DFT results

With LDA, we obtain for zirconium molybdate (C2/m) (+1.6% strain applied along the [001] axis) a hole effective mass (harmonic mean over directions) of 2.203 m0.
With rVV10, we obtain for LaRb₂SSbTe₃ (Pm) (remark: doubtful) a hole effective mass (harmonic mean over directions) of 0.762 m0.
With r²SCAN, we obtain for C₆H₆BIO₂ (P1̄) (0.5 GPa) a hole effective mass (harmonic mean over directions) of 3.424 m0.
Calculations on MgSe₅Te₂Zn₆ (R3m) (biaxially strained by +0.8% in the (0001) plane) with PBEsol (remark: doubtful: the gap is so narrow that the bands may be inverted) yield a hole effective mass (harmonic mean over directions) of 0.285 m0.
With PBEsol, we obtain for In3ScO6 (R-3) a hole effective mass (harmonic mean over directions) of 2.134 m0.
With HLE17, we obtain for Cl₆CsIrMg (P312) (remark: doubtful) a hole effective mass (harmonic mean over directions) of 4.636 m0.
Calculations on cubic lead scandium niobate with MS2 yield a hole effective mass (harmonic mean over directions) of 0.459 m0.
Calculations on C₁₀H₁₀Br₂N₂Pd (C2/m) with r2SCAN+rVV10 (remark: doubtful) yield a hole effective mass (harmonic mean over directions) of 4.198 m0.
With r²SCAN, we obtain for CsKSeTe (P3m1) (cell parameters taken from CsRbTeSe) a hole effective mass (harmonic mean over directions) of 1.760 m0.
Calculations on calcium scandate (Fd3̄m) with PBEsol yield a hole effective mass (harmonic mean over directions) of 1.517 m0, a shear modulus (VRH average) of 50.77 GPa, a modulus of elasticity (Hill average) of 136.3 GPa, an elastic stiffness c11 of 181.6 GPa and an elastic stiffness c12 of 124.8 GPa.
Calculations on AlO₄W (C2/m) (biaxially strained by +2.4% in the (001) plane) with v2-sregTM (remark: doubtful) yield a hole effective mass (harmonic mean over directions) of 6.594 m0.
Calculations on magnesium hexafluorotitanate (Fm3̄m) with PBEsol (remark: doubtful) yield a hole effective mass (harmonic mean over directions) of 3.067 m0.